Relaxed structures from a DFT study of interstitial O near the interface of amorphous Al2O3 on amorphous SiO2

They can include metastable forms and reference structures, such as a clean host or a free molecule. Learned potentials proposed many of the starting structures, and made any amorphous part.

A periodic cell (Al52O149Si35, charge -1, net moment 1 μB), relaxed in HSE06:
236
Lattice="11 0 0 0 11 0 0 0 24.3453" pbc="T T T"
Al 5.36 0.961 0.144
Al 2.395 8.368 0.067
Al 2.509 2.878 0.175
O 2.874 6.298 0.216
Si 7.137 7.384 0.265
O 1.06 1.911 0.382
Si 8.899 5.113 0.419
O 4.202 8.656 0.355
O 4.083 2.125 0.526
Al 5.988 4.791 0.589
O 2.412 10.239 0.623
Al 0.915 0.169 0.77
Al 10.521 2.761 0.856
O 7.64 4.324 1.131
O 9.435 1.496 1.173
O 6.061 6.515 1.169
Al 9.855 7.724 1.259
O 8.095 8.267 1.274
O 9.58 5.992 1.632
Al 3.867 9.941 1.65
O 5.148 0.152 1.748
O 1.87 7.946 1.709
O 2.635 3.652 1.8
Al 2.386 6.262 1.958
O 5.435 4.066 2.069
Al 4.172 2.912 2.207
O 10.93 3.504 2.391
O 0.652 10.8 2.509
Al 8.515 1.238 2.574
O 10.528 8.493 2.625
O 7.499 10.809 2.792
Al 5.426 6.743 2.916
O 5.789 8.437 2.928
Al 1.278 9.124 2.912
Al 7.406 9.066 2.857
Al 7.137 4.086 2.998
Al 10.327 5.101 3.004
O 1.194 5.482 2.971
O 7.089 2.24 3.094
Al 1.501 3.628 3.243
O 3.687 6.386 3.188
O 3.096 9.797 3.218
Al 5.933 0.827 3.284
O 4.427 1.949 3.647
O 8.768 4.351 3.662
Al 0.342 0.795 3.929
O 9.645 1.341 3.938
O 1.657 1.935 3.922
O 6.392 5.594 3.877
O 8.386 8.385 4.112
O 10.162 6.246 4.308
Al 10.196 7.969 4.368
O 2.757 4.001 4.459
O 1.003 8.476 4.542
Al 3.885 10.201 4.742
O 5.556 10.794 4.702
Al 3.026 5.693 4.811
Al 3.173 2.277 5.01
O 10.886 3.416 5.333
Al 9.139 5.183 5.348
Al 9.461 2.392 5.358
O 0.262 10.815 5.443
O 2.999 0.47 5.616
O 4.464 5.577 5.726
Al 6.24 5.907 5.73
O 3.571 8.748 5.702
Al 7.884 8.184 5.836
O 7.984 6.372 5.929
O 8.406 3.623 6.016
Al 1.877 8.25 6.022
O 7.963 10.009 6.133
O 2.037 6.523 6.164
O 6.09 7.683 6.218
O 9.844 8.348 6.195
Al 6.501 0 6.266
Al 9.689 10.388 6.439
Al 1.596 0.06 6.597
O 9.54 1.215 6.647
O 6.604 1.639 6.625
O 3.598 2.891 6.712
O 10.273 5.521 6.738
Al 0.02 3.996 6.971
O 6.18 4.557 6.963
Al 4.72 8.446 7.016
Al 7.189 3.14 7.163
Al 4.44 4.511 7.247
O 5.591 9.96 7.296
O 1.654 9.445 7.392
O 1.256 1.427 7.628
O 1.617 4.234 7.59
Al 9.892 6.924 7.729
Al 1.974 5.926 7.995
Al 2.47 2.756 8.136
O 3.783 5.985 8.171
O 10.082 10.52 8.187
Al 10.492 1.335 8.257
O 10.137 3.109 8.258
O 0.527 6.934 8.529
O 8.76 8.17 8.525
O 3.956 8.809 8.614
O 8.717 5.768 8.748
O 7.476 3.316 8.926
O 4.441 3.751 9.004
Al 2.337 9.298 9.113
Al 5.675 9.685 9.052
Al 8.921 9.749 9.267
Al 9.158 4.15 9.351
Al 7.726 7.045 9.409
O 7.301 10.431 9.399
O 6.204 7.981 9.618
O 5.055 0.269 9.707
O 2.024 2.698 9.834
O 2.112 5.468 9.848
Al 6.028 3.738 9.864
Al 3.941 5.393 9.968
O 2.349 10.855 9.955
O 10.804 1.143 10.128
O 10.904 4.749 10.114
O 5.793 5.389 10.389
Al 0.644 6.577 10.406
O 1.873 8.096 10.429
Al 6.661 0.727 10.562
Al 1.539 1.301 10.77
O 9.553 9.975 10.851
O 8.266 1.276 10.983
Al 1.529 4.087 11.007
Al 3.961 10.905 11.031
O 9.023 4.078 11.071
O 10.297 7.424 11.134
Si 9.652 0.523 11.188
O 6.053 2.611 11.243
O 4.063 6.82 11.151
O 7.785 6.89 11.155
Al 5.895 7.055 11.244
Si 3.025 7.985 11.621
O 3.853 9.314 11.635
O 3.236 4.095 11.696
O 5.743 0.049 11.958
O 2.943 0.924 12.074
O 0.904 2.609 12.085
O 1.061 5.593 12.1
Si 9.077 7.225 12.122
Si 8.934 4.416 12.625
O 10.239 0.8 12.669
Si 6.317 3.043 12.834
O 6.01 7.809 12.825
O 7.407 4.176 13.031
O 9.295 5.913 13.044
O 2.341 7.622 13.038
O 8.577 8.376 13.15
Si 10.822 2.193 13.26
Si 3.478 3.928 13.284
Si 5.997 0.272 13.534
O 9.842 3.423 13.486
O 5.057 3.781 13.498
Si 1.667 6.205 13.47
Si 3.115 1.022 13.707
O 6.736 1.71 13.662
Si 7.083 8.47 13.806
O 2.901 2.586 14.026
O 2.79 5.179 14.054
O 6.818 10.053 14.147
O 4.531 0.443 14.193
O 2.026 0.099 14.453
O 0.567 6.482 14.611
O 0.198 1.835 14.79
O 7.066 7.754 15.26
Si 0.982 0.66 15.554
Si 10.961 6.56 16.091
O 0.084 10.476 16.142
O 9.78 5.482 16.385
O 10.353 8.031 16.397
O 1.787 1.301 16.781
Si 6.86 7.85 16.843
O 1.153 6.272 17.136
O 5.394 7.296 17.241
Si 10.661 9.371 17.238
O 7.073 9.424 17.305
O 8.169 1.177 17.589
O 1.677 3.749 17.634
O 7.782 6.73 17.559
Si 8.847 5.539 17.715
O 8.229 4.018 17.917
O 3.212 8.33 17.924
Si 1.851 2.223 18.076
O 9.419 9.934 18.087
Si 7.956 10.584 18.068
Si 1.84 5.258 18.165
O 3.401 5.69 18.205
Si 4.208 7.101 18.28
O 0.74 9.029 18.376
Si 8.032 2.526 18.554
O 3.291 2.012 18.787
O 9.75 6.088 18.952
Si 2.211 9.01 18.981
O 0.749 1.725 19.179
O 6.547 2.308 19.201
O 2.638 10.52 19.25
O 7.27 10.777 19.531
O 1.109 5.303 19.622
O 9.069 2.429 19.815
O 4.684 7.211 19.841
Si 3.331 0.816 19.877
Si 6.342 0.974 20.121
O 4.833 0.454 20.187
Si 10.672 5.76 20.242
O 2.336 8.132 20.341
Si 0.81 1.415 20.783
O 9.735 4.701 21.017
O 2.399 1.267 21.146
Si 3.646 7.496 21.063
Si 9.583 3.135 21.193
O 0.005 0.118 21.274
O 10.985 6.822 21.388
O 6.645 1.323 21.634
O 0.078 2.621 21.556
O 3.343 6.174 21.931
O 4.328 8.583 22.045
O 9.961 8.984 22.101
O 8.557 2.835 22.398
Si 10.145 10.519 22.527
Si 0.02 7.865 22.616
O 8.715 0.238 22.709
Si 7.726 1.504 22.802
O 1.54 8.313 22.935
O 2.502 4.029 23.271
Si 3.424 5.337 23.314
Si 5.064 9.111 23.353
O 5.131 10.682 23.376
O 6.485 8.342 23.524
O 4.961 4.895 23.594
O 8.017 6.207 23.89
O 10.883 10.517 23.94
O 10.475 7.389 24.058
O 6.878 1.701 24.154
O 9.992 4.119 24.222

A periodic cell (Al52O149Si35, charge -2), relaxed in HSE06:
236
Lattice="11 0 0 0 11 0 0 0 24.3453" pbc="T T T"
Al 2.337 8.7 0.128
Al 5.411 0.841 0.22
Al 2.539 2.683 0.179
O 3 5.957 0.323
Si 7.16 7.293 0.292
O 1 1.853 0.386
O 4.182 8.629 0.442
Si 8.923 5.053 0.484
O 4.139 1.997 0.58
Al 6.01 4.656 0.599
O 2.373 10.358 0.61
Al 0.853 0.136 0.863
Al 10.515 2.716 0.922
O 7.665 4.264 1.196
O 6.069 6.408 1.157
O 9.459 1.433 1.279
Al 9.872 7.673 1.296
O 8.089 8.185 1.326
O 9.616 5.935 1.693
O 1.827 7.913 1.653
O 5.294 0.026 1.822
O 2.605 3.425 1.802
Al 2.375 6.242 1.913
Al 4.385 9.525 2.042
O 5.418 3.994 2.091
Al 4.179 2.806 2.239
O 10.904 3.471 2.461
O 0.656 10.714 2.606
Al 8.52 1.208 2.676
O 5.723 8.415 2.749
O 10.518 8.399 2.694
Al 5.411 6.633 2.847
Al 7.435 9.012 2.907
O 7.581 10.741 2.942
Al 7.141 4.033 3.04
O 1.246 5.417 2.985
Al 1.313 9.034 2.993
O 7.074 2.193 3.089
Al 10.318 5.055 3.115
O 3.693 6.366 3.14
Al 1.521 3.554 3.211
O 3.15 9.582 3.298
Al 5.943 0.78 3.419
O 4.42 1.836 3.678
O 8.745 4.317 3.751
O 6.351 5.556 3.857
Al 0.282 0.708 3.996
O 9.638 1.361 4.04
O 1.529 1.919 4.053
O 8.312 8.226 4.163
O 2.854 3.87 4.361
Al 10.173 7.885 4.427
O 10.219 6.146 4.479
O 0.947 8.453 4.641
O 5.49 10.508 4.597
Al 3.023 5.585 4.688
Al 3.823 10.005 4.915
Al 3.133 2.165 4.99
Al 9.471 2.313 5.523
Al 9.152 5.058 5.504
O 0.167 10.789 5.517
O 2.965 0.413 5.59
O 10.739 3.527 5.615
O 4.426 5.395 5.692
Al 6.191 5.82 5.725
O 7.907 6.226 5.884
O 2.014 6.303 5.91
Al 7.812 8.009 5.937
O 3.429 8.578 5.852
O 6.526 1.494 5.984
O 8.361 3.49 6.15
Al 1.724 8.088 6.199
O 9.809 8.306 6.23
O 7.889 9.835 6.178
Al 6.432 10.804 6.163
O 6.009 7.561 6.283
Al 1.547 0.109 6.583
Al 9.596 10.261 6.552
O 9.455 1.099 6.781
O 3.453 2.797 6.778
O 6.157 4.379 6.88
Al 6.986 2.828 6.964
Al 4.431 4.29 7.094
O 9.991 5.543 7.112
O 5.343 9.893 7.117
Al 4.564 8.207 7.194
Al 10.81 4.037 7.3
O 1.702 9.659 7.465
O 1.131 1.413 7.682
O 1.5 4.295 7.697
Al 10.203 7.194 7.745
O 0.96 7.412 7.746
Al 2.043 6.01 7.774
O 3.773 6.638 7.923
Al 2.241 2.75 8.168
O 9.832 10.276 8.312
Al 10.385 1.088 8.368
O 10.116 2.934 8.531
O 8.623 7.787 8.508
O 6.675 2.644 8.673
O 3.988 9.008 8.821
O 7.146 10.918 8.809
O 4.383 4.291 8.885
Al 5.529 10.033 8.88
Al 2.339 9.514 9.114
Al 8.227 9.523 9.252
O 8.033 4.7 9.449
O 4.846 0.604 9.452
O 10.423 6.389 9.531
Al 6.211 4.2 9.55
Al 4.111 6.012 9.589
Al 8.64 6.357 9.648
O 2.198 5.739 9.692
O 6.496 8.752 9.758
Al 6.531 1.302 9.902
O 1.872 2.837 9.934
Al 9.063 3.337 9.883
O 2.32 0.022 10.024
O 5.906 5.944 9.96
O 10.77 0.921 10.211
O 8.368 1.721 10.391
O 1.88 8.303 10.437
Al 0.64 6.957 10.68
Al 1.975 4.389 10.84
O 8.83 10.094 10.809
Al 4.033 0.158 10.948
Al 1.486 1.344 10.926
Si 9.373 0.554 11.045
O 6.094 3.108 11.027
O 4.192 7.171 10.985
Al 6.158 7.475 10.964
O 9.944 3.973 11.238
O 8.106 7.025 11.185
O 5.875 0.426 11.57
Si 3.132 8.243 11.58
O 3.832 9.63 11.746
O 3.371 4.122 11.774
O 10.602 7.855 11.768
O 3.117 1.231 12.011
O 1.184 5.656 11.977
O 0.821 1.998 12.437
Si 9.236 7.333 12.382
O 9.504 0.899 12.606
Si 6.457 3.344 12.603
O 6.112 7.996 12.632
O 7.735 4.283 12.651
Si 9.336 4.376 12.68
O 2.435 7.704 12.944
O 9.56 5.903 13.096
Si 6.129 0.512 13.17
Si 3.702 4.089 13.333
Si 10.544 1.869 13.385
O 6.829 1.963 13.371
O 5.311 4.131 13.44
Si 1.784 6.299 13.403
O 8.593 8.307 13.481
Si 3.269 1.221 13.635
Si 7.028 8.656 13.743
O 9.95 3.334 13.754
O 6.937 10.283 13.806
O 4.712 0.583 13.953
O 2.928 5.338 14.022
O 3.188 2.762 14.121
O 2.223 0.297 14.442
O 0.687 6.529 14.56
O 10.791 1.15 14.812
O 6.654 8.045 15.206
Si 1.064 0.513 15.536
Si 0.094 6.521 16.053
O 0.702 10.137 16.273
O 9.95 5.41 16.372
O 10.43 7.949 16.442
O 1.572 1.511 16.672
Si 6.848 7.928 16.783
O 1.32 6.242 17.058
O 7.866 6.735 17.201
Si 10.841 9.253 17.296
O 7.222 9.45 17.291
O 5.492 7.349 17.445
O 8.239 1.232 17.515
Si 8.894 5.567 17.603
O 1.762 3.762 17.784
O 8.244 4.061 17.849
O 9.599 10.062 17.921
Si 8.099 10.638 17.998
Si 1.827 2.198 18.07
O 3.258 8.328 18.083
Si 1.902 5.293 18.21
O 3.464 5.705 18.326
Si 4.275 7.114 18.432
Si 8.067 2.564 18.491
O 3.295 1.812 18.632
O 0.71 8.814 18.584
O 9.669 6.171 18.91
O 6.585 2.308 19.138
O 0.779 1.663 19.207
Si 2.201 8.903 19.153
O 2.563 10.421 19.467
O 7.411 10.815 19.469
O 1.051 5.418 19.588
O 9.103 2.461 19.749
Si 3.364 0.754 19.852
Si 6.399 0.957 20.045
O 4.741 7.173 19.994
O 4.895 0.393 20.055
Si 10.604 5.829 20.205
O 2.347 7.981 20.47
Si 0.893 1.464 20.832
O 9.681 4.732 20.944
O 2.509 1.376 21.109
Si 9.589 3.162 21.14
Si 3.661 7.375 21.2
O 10.922 6.832 21.403
O 0.167 0.191 21.487
O 0.107 2.705 21.491
O 6.659 1.289 21.571
O 3.376 6.029 22.014
O 10.026 9.024 22.087
O 4.275 8.503 22.174
O 8.559 2.829 22.335
Si 0.011 7.856 22.648
Si 10.182 10.531 22.614
O 8.75 0.261 22.684
Si 7.721 1.498 22.755
O 1.532 8.252 23.026
O 2.612 3.795 23.238
Si 3.501 5.125 23.362
Si 5.068 9.04 23.437
O 5.226 10.598 23.399
O 5.07 4.717 23.545
O 6.48 8.246 23.572
O 8.048 6.125 23.93
O 6.879 1.667 24.113
O 10.393 7.369 24.055
O 10.77 10.416 24.094
O 9.991 4.05 24.261

A periodic cell (Al52O149Si35, charge +1, net moment 1 μB), relaxed in HSE06:
236
Lattice="11 0 0 0 11 0 0 0 24.3453" pbc="T T T"
Al 2.11 8.887 0.005
Al 5.386 1.023 0.082
Al 2.446 2.815 0.08
O 0.908 1.983 0.276
O 3.07 6.058 0.346
Si 7.023 7.452 0.28
O 3.941 8.899 0.287
O 4.069 2.141 0.434
Si 8.779 5.2 0.416
Al 5.877 4.843 0.545
O 2.178 10.571 0.676
Al 0.491 0.346 0.899
Al 10.477 2.865 0.855
O 7.531 4.386 1.132
O 5.968 6.548 1.186
Al 9.804 7.791 1.175
O 8.042 8.326 1.248
O 9.672 1.38 1.292
O 1.801 8.083 1.575
Al 3.693 10.197 1.572
O 5.112 0.241 1.721
O 9.441 6.074 1.652
O 2.518 3.44 1.782
Al 2.408 6.435 1.881
O 5.31 4.082 2.026
Al 4.107 2.846 2.125
O 10.813 3.571 2.454
Al 8.529 1.213 2.591
O 10.499 8.441 2.603
O 0.499 10.833 2.632
O 1.19 5.551 2.797
O 7.495 10.816 2.809
Al 6.944 4.079 2.904
Al 10.406 5.254 2.884
Al 5.385 6.766 2.935
Al 7.41 9.063 2.867
Al 1.208 9.176 2.882
O 7.101 2.273 2.998
O 5.831 8.411 3.007
Al 1.48 3.676 3.191
O 3.634 6.5 3.232
O 3.004 9.879 3.154
Al 5.913 0.856 3.267
O 4.39 1.983 3.637
O 8.656 4.465 3.606
O 6.329 5.542 3.9
Al 0.263 0.855 4.024
O 9.548 1.376 4.04
O 1.541 2.034 4.027
O 8.402 8.34 4.108
O 10.147 6.181 4.327
O 2.696 4.098 4.438
Al 10.187 7.944 4.35
O 0.963 8.51 4.525
O 5.501 10.709 4.582
Al 3.814 10.243 4.665
Al 3.038 5.767 4.815
Al 3.125 2.343 5.002
O 10.643 3.469 5.426
Al 9.305 2.311 5.517
Al 9.238 5.098 5.466
O 0.218 10.87 5.527
O 2.971 0.513 5.585
O 3.561 8.772 5.623
O 4.428 5.67 5.826
Al 6.24 5.874 5.778
Al 7.914 8.13 5.826
O 6.681 1.592 5.999
O 8.272 3.633 6.024
O 8.007 6.296 5.962
Al 1.87 8.32 5.996
O 8.012 9.967 6.098
Al 6.521 10.911 6.064
O 2.002 6.582 6.155
O 6.13 7.671 6.219
O 9.851 8.264 6.21
Al 9.697 10.398 6.511
Al 1.599 0.152 6.621
O 3.539 2.942 6.686
O 9.486 1.213 6.831
O 10.332 5.505 6.833
Al 6.938 2.983 6.931
Al 4.748 8.52 6.903
O 6.071 4.491 7.037
Al 0.01 3.93 7.069
O 5.617 10.015 7.214
Al 4.31 4.551 7.296
O 1.714 9.52 7.366
O 1.259 1.494 7.692
O 1.589 4.245 7.67
Al 9.878 6.966 7.696
Al 1.851 5.964 7.913
O 10.164 10.465 8.231
Al 2.535 2.816 8.286
O 3.567 5.913 8.342
Al 10.528 1.309 8.396
O 10.139 3.126 8.403
O 0.51 7.044 8.496
O 8.774 8.168 8.537
O 4.028 8.793 8.528
O 6.984 2.36 8.657
O 8.809 5.774 8.836
O 4.199 3.627 8.975
Al 2.465 9.432 9.037
Al 5.735 9.666 8.984
O 7.419 3.611 9.267
Al 8.935 9.752 9.272
O 7.339 10.453 9.273
Al 9.157 4.156 9.436
Al 7.778 7.058 9.461
O 6.252 7.975 9.635
O 5.066 0.189 9.655
Al 5.719 3.708 9.896
O 2.454 10.93 9.943
O 1.895 2.77 9.953
O 1.755 5.512 10.137
O 10.859 1.046 10.209
Al 3.685 5.438 10.165
Al 0.699 6.958 10.288
O 1.904 8.292 10.344
Al 6.694 0.794 10.387
O 5.556 5.361 10.401
Al 1.605 1.278 10.848
O 8.326 1.316 10.866
O 9.485 9.929 10.885
O 9.943 4.207 10.973
O 5.907 2.486 11.142
O 3.993 6.96 11.136
Al 4.087 10.915 11.091
Si 9.642 0.478 11.229
O 7.774 6.764 11.178
Al 5.85 7.034 11.231
O 10.301 7.312 11.182
Al 1.502 4.001 11.289
O 3.328 4.217 11.668
Si 2.948 8.084 11.658
O 5.866 0.017 11.867
O 3.719 9.42 11.868
O 3.108 1.047 12.041
O 0.959 2.403 12.23
O 7.684 4.006 12.234
Si 9.055 7.123 12.176
Si 9.252 4.341 12.45
Si 6.487 3.034 12.611
O 0.953 5.052 12.59
O 10.152 0.698 12.74
O 2.019 7.47 12.805
O 6.005 7.829 12.782
O 9.3 5.812 13.079
O 8.574 8.287 13.169
O 5.362 3.969 13.306
Si 3.752 4.097 13.263
Si 6.132 0.308 13.441
Si 10.808 2.046 13.36
O 6.894 1.753 13.505
O 9.803 3.272 13.489
Si 1.692 6.055 13.579
Si 3.277 1.169 13.678
Si 7.069 8.465 13.802
O 3.174 2.754 13.979
O 3.127 5.382 14.024
O 4.691 0.553 14.123
O 6.906 10.074 14.081
O 2.176 0.264 14.418
O 0.73 6.434 14.788
O 0.187 1.741 14.886
O 6.983 7.77 15.254
Si 1.105 0.617 15.584
O 0.299 10.332 16.077
Si 0.01 6.502 16.211
O 9.822 5.416 16.411
O 10.375 7.97 16.447
O 1.868 1.252 16.831
Si 6.857 7.827 16.856
Si 10.722 9.34 17.217
O 1.152 6.218 17.301
O 5.416 7.241 17.294
O 7.092 9.394 17.321
O 7.823 6.709 17.512
O 8.137 1.175 17.563
O 1.686 3.665 17.728
Si 8.849 5.492 17.714
O 8.196 3.992 17.909
O 3.2 8.237 17.926
O 9.47 9.998 17.971
Si 7.98 10.577 18.043
Si 1.885 2.137 18.157
Si 1.869 5.17 18.272
O 3.43 5.606 18.278
Si 4.216 7.035 18.319
O 0.74 9.025 18.415
Si 8.021 2.503 18.55
O 3.321 1.95 18.879
O 9.748 6.008 18.967
Si 2.221 8.945 18.985
O 0.788 1.556 19.232
O 6.555 2.275 19.235
O 2.715 10.431 19.276
O 7.344 10.76 19.536
O 1.12 5.194 19.718
O 9.09 2.404 19.795
Si 3.379 0.725 19.934
O 4.681 7.184 19.883
Si 6.383 0.928 20.135
O 4.889 0.377 20.234
Si 10.668 5.686 20.254
O 2.297 8.053 20.337
Si 0.852 1.313 20.849
O 9.736 4.653 21.068
Si 3.62 7.482 21.077
O 2.436 1.142 21.214
Si 9.626 3.078 21.174
O 10.962 6.795 21.359
O 0.047 0.06 21.472
O 0.126 2.577 21.528
O 6.692 1.287 21.654
O 3.317 6.209 22.002
O 4.249 8.655 22.003
O 9.854 8.915 22.132
O 8.652 2.751 22.421
Si 10.953 7.806 22.584
Si 10.103 10.416 22.623
O 8.708 0.175 22.833
Si 7.762 1.47 22.814
O 1.439 8.373 22.893
O 2.499 3.987 23.206
Si 3.453 5.274 23.31
Si 4.922 9.207 23.32
O 5.071 10.774 23.321
O 5.013 4.812 23.456
O 6.31 8.414 23.601
O 7.901 6.281 23.891
O 10.444 7.273 24.03
O 10.762 10.28 24.107
O 6.954 1.692 24.198
O 9.868 4.182 24.268

A periodic cell (Al52O148Si35), relaxed in r2SCAN:
235
Lattice="11 0 0 0 11 0 0 0 24.3453" pbc="T T T"
Al 2.39 8.276 0.1
Al 5.377 0.915 0.177
Al 2.487 2.815 0.194
O 2.879 6.207 0.241
Si 7.125 7.282 0.306
O 4.2 8.58 0.399
O 1.051 1.849 0.482
Si 8.917 5.027 0.505
O 4.043 2.033 0.565
Al 6.002 4.662 0.592
O 2.401 10.152 0.683
Al 0.911 0.093 0.82
Al 10.508 2.685 0.947
O 7.654 4.245 1.223
O 6.033 6.397 1.178
O 9.432 1.418 1.276
Al 9.844 7.63 1.292
O 8.079 8.155 1.334
O 9.606 5.899 1.74
O 1.769 7.801 1.706
Al 3.876 9.873 1.687
O 5.167 0.079 1.775
O 2.601 3.605 1.841
Al 2.348 6.135 1.98
O 5.409 3.959 2.072
Al 4.143 2.817 2.236
O 10.889 3.472 2.492
O 0.608 10.673 2.547
Al 8.49 1.15 2.661
O 10.461 8.377 2.699
Al 5.359 6.637 2.89
Al 7.402 8.944 2.914
Al 1.249 8.999 2.923
O 7.524 10.69 2.898
Al 7.084 3.979 3.042
O 5.785 8.308 2.955
O 7.044 2.145 3.077
Al 10.252 5.012 3.179
O 1.238 5.41 3.201
O 3.637 6.287 3.211
O 3.065 9.623 3.23
Al 1.478 3.516 3.292
Al 5.912 0.726 3.35
O 4.375 1.829 3.675
O 8.675 4.27 3.822
O 6.251 5.477 3.904
Al 0.267 0.63 3.976
O 9.616 1.274 4.042
O 1.547 1.816 3.976
O 8.332 8.207 4.214
Al 10.164 7.851 4.43
O 2.744 3.824 4.524
O 10.133 6.111 4.542
O 0.967 8.384 4.555
O 5.485 10.512 4.591
Al 2.792 5.58 4.768
Al 3.838 9.956 4.784
Al 3.091 2.067 4.991
Al 9.46 2.237 5.52
Al 9.037 5.039 5.536
O 0.188 10.681 5.512
O 2.945 0.294 5.595
O 10.805 3.39 5.564
Al 6.039 5.758 5.701
O 4.203 5.474 5.84
O 3.46 8.558 5.785
O 6.712 1.407 5.913
Al 7.618 7.959 5.859
O 7.798 6.191 5.978
O 1.764 6.391 6.147
Al 1.773 8.14 6.064
Al 6.461 10.743 6.101
O 7.897 9.714 6.241
O 8.447 3.456 6.273
O 5.897 7.499 6.32
O 9.993 8.275 6.286
O 6.043 4.187 6.624
Al 9.614 10.175 6.575
Al 1.558 10.935 6.605
O 9.492 1.011 6.786
O 3.444 2.635 6.79
Al 7 2.751 6.916
Al 4.349 4.154 7.02
O 9.976 5.469 7.137
O 5.393 9.876 7.125
Al 10.826 3.958 7.22
Al 4.506 8.227 7.227
O 1.637 9.369 7.48
O 1.157 1.241 7.705
O 1.513 4.215 7.679
Al 10.05 7.137 7.681
Al 1.908 5.956 7.955
Al 2.226 2.638 8.14
O 3.54 6.774 8.077
Al 10.408 1.038 8.37
O 9.836 10.205 8.358
O 10.169 2.888 8.506
O 6.642 2.583 8.615
O 0.541 6.96 8.635
O 8.614 7.66 8.601
O 4.412 4.32 8.803
O 4.048 9.055 8.846
Al 5.585 10.074 8.87
O 7.208 10.943 8.87
Al 2.383 9.419 9.172
O 7.956 4.668 9.324
Al 8.307 9.585 9.332
O 4.881 0.607 9.497
Al 6.148 4.104 9.46
Al 7.706 6.412 9.491
Al 4.073 5.974 9.603
O 5.955 6.023 9.682
Al 9.104 3.419 9.805
O 2.191 5.55 9.845
O 6.54 8.774 9.796
Al 6.564 1.316 9.945
O 2.012 2.739 9.881
O 2.364 10.93 10.045
O 10.853 0.915 10.204
O 8.449 1.822 10.454
Al 0.866 6.824 10.479
O 2.021 8.227 10.516
Al 1.578 1.315 10.874
O 8.871 10.204 10.896
Al 4.102 0.107 10.994
O 6.057 3.093 10.972
O 10.058 4.249 11.021
Si 9.475 0.653 11.097
Al 1.853 4.132 11.078
O 4.305 7.078 11.088
O 10.402 7.564 11.082
O 7.85 6.986 11.164
Al 6.085 7.708 11.154
O 5.965 0.42 11.596
Si 3.221 8.178 11.687
O 3.983 9.545 11.749
O 3.415 4.071 11.801
O 3.098 1.103 12.078
O 1.195 5.649 12.053
Si 9.187 7.353 12.099
O 0.969 2.511 12.169
O 7.814 4.306 12.37
Si 6.519 3.393 12.526
Si 9.398 4.549 12.493
O 9.859 1.037 12.613
O 6.157 8.216 12.795
O 9.526 6.053 12.996
O 2.495 7.675 13.033
Si 6.281 0.558 13.189
O 8.763 8.478 13.165
O 6.937 2.04 13.314
Si 10.802 2.187 13.283
Si 3.789 4.078 13.352
O 5.41 4.203 13.388
Si 1.812 6.258 13.471
O 10.035 3.564 13.588
Si 3.401 1.164 13.696
Si 7.278 8.797 13.772
O 7.199 10.427 13.861
O 4.858 0.548 13.962
O 3.345 2.718 14.137
O 2.97 5.289 14.065
O 2.355 0.25 14.511
O 0.684 6.51 14.582
O 0.217 1.633 14.726
O 7.11 8.112 15.228
Si 1.175 0.637 15.551
Si 0.048 6.572 16.068
O 0.419 10.337 16.094
O 9.881 5.477 16.36
O 10.403 8.028 16.375
O 1.792 1.394 16.808
Si 6.935 7.986 16.823
O 1.251 6.308 17.102
O 5.485 7.39 17.247
Si 10.783 9.359 17.212
O 7.883 6.808 17.407
O 7.148 9.521 17.377
O 8.228 1.275 17.579
O 1.736 3.796 17.684
Si 8.907 5.591 17.669
O 8.248 4.093 17.909
O 3.28 8.377 17.964
O 9.55 10.069 17.961
Si 1.879 2.268 18.135
Si 8.07 10.685 18.074
Si 1.922 5.318 18.17
O 3.49 5.736 18.185
Si 4.295 7.153 18.288
O 0.765 8.953 18.422
Si 8.06 2.603 18.564
O 3.321 2.016 18.829
O 9.78 6.13 18.933
Si 2.241 8.998 19.027
O 0.774 1.768 19.236
O 6.575 2.354 19.21
O 2.615 10.525 19.303
O 1.174 5.404 19.617
O 7.42 10.868 19.564
O 9.098 2.487 19.825
Si 3.369 0.806 19.908
O 4.746 7.213 19.866
O 4.891 0.419 20.134
Si 6.389 1.004 20.119
Si 10.713 5.809 20.224
O 2.374 8.1 20.373
Si 0.841 1.405 20.835
O 9.831 4.719 21.018
Si 3.684 7.452 21.083
O 2.442 1.266 21.189
Si 9.61 3.164 21.219
O 0.052 0.081 21.303
O 10.975 6.883 21.369
O 0.069 2.578 21.634
O 6.622 1.352 21.65
O 3.371 6.122 21.948
O 4.331 8.537 22.093
O 9.91 8.99 22.172
O 8.525 2.914 22.397
Si 10.984 7.86 22.648
Si 10.143 10.533 22.552
O 8.743 0.323 22.715
Si 7.715 1.563 22.803
O 1.509 8.284 22.985
O 2.489 3.962 23.285
Si 3.435 5.259 23.32
Si 5.079 9.043 23.4
O 5.182 10.616 23.424
O 4.966 4.787 23.601
O 6.49 8.248 23.562
O 8.031 6.103 23.96
O 10.866 10.504 23.977
O 10.435 7.315 24.075
O 6.856 1.742 24.164
O 10.012 4.037 24.298
